First-principles data

| Formula | Case | Functional | Remark | Result |
|---|---|---|---|---|
| reaction Ir(Cp)* → Ir(cyclo[CCHCHCHCH])* + H* on Ir(111) | - | r2SCAN+rVV10//rev-vdW-DF2 | this method puts whole depositions too far uphill | reaction energy E_rxn, non-interacting separate adsorbates 0.55 eV |
| single Pt atom adsorbed on Pt(111) | unreacted with the surface | r2SCAN+rVV10 | this method missed its lab check; the program warned about an electronic state | single-atom adsorption strength relative to the gas-phase atom (higher = more strongly bound) 4.84 eV |
| Al vacancy on the Al-terminated (11-1) surface of C2/m CuAl | top atoms shifted to the lowest form found in the cut's own cell, cell with β = 125° | RPBE | the same calculation in r2SCAN missed its lab check on pure metals' adatoms; this form of the face wouldn't be stable in equilibrium; the path runs obliquely to this direction | diffusion barrier Em along [1-10] 0.79 eV; hopping barrier across [1-10] 0.79 eV |
| gas-phase reaction InF3 + H2S → InF2(SH) + HF | - | PBE0-D3(BJ) | - | magnitude of the imaginary vibrational frequency at the first-order saddle point 623 1/cm; internuclear distance of the partially broken S-H bond in the activated complex 1.522 angstrom; internuclear distance of the partially broken In-F bond in the activated complex 2.085 angstrom; TS F-H bond distance (bond being made) 1.329 angstrom; TS In-S bond distance (bond being made) 2.546 angstrom |
| adsorbate-free Co (0001) facet | Si atom (in H5NSi3; bonded to 2 H and N, and to 3 Co of the surface; one of 2 alike) of reacted trisilylamine (split into H8NSi3 (on Co) and H (on Co)), coverage 1.19 per nm² | PBEsol ΔSCF on r2SCAN+rVV10 geometries | not checked against measurements; other products may be lower | Si 2p3/2 XPS chemical shift vs. Si bonded to 3 H and N in the free SiH3(NSi2H6) molecule, corrected by adding the work function of the surface without the adsorbate -1.91 eV |
| amorphous SiO2 with 4.1 OH per nm² | H2O adsorbed on a full inhibitor layer of methanesulfonic acid (bound by MeSO3H + OH* → CH3SO3* + H2O; 3.4 per nm²), 1.45 nm² cell, gas at 10 Pa | transition-state theory on ωB97M-V//r2SCAN+rVV10 | r2SCAN+rVV10 missed its lab check on layers' densities and losses; one patch of a glass that a learned potential made; the slab has a lower form | log10 of the equilibrium fractional coverage by the intact molecule at 250 °C, ignoring reactions -6.0 |
| fluorinated monoclinic HfO2(-111) with a surface F density of 18.3 × 10¹⁴ cm⁻² | C atom (bonded to H and 2 C) of intact adsorbed hexafluoroacetylacetone (enol), coverage 0.76 per nm² | r2SCAN+rVV10 | the surface is metastable, as it has a lower form; a bond of the surface opens | C–H bond length 1.08 angstrom; smallest bond length d(C–C) 1.37 angstrom; max. C-C bond distance 1.41 angstrom; vertical distance above the highest heavy atom of the adsorbate-free surface 2.2 angstrom |
| BH2 adsorbed on Ru(0001) precovered with 11.8 F per nm² | 1.02 nm² cell | RPBE//rev-vdW-DF2 | the same calculation in rev-vdW-DF2 missed its lab check on clean surfaces | formation energy w.r.t. BH3(g) + H2(g) -0.46 eV; ΔΔE_ads vs. clean surface (positive = weaker binding) 1.32 eV |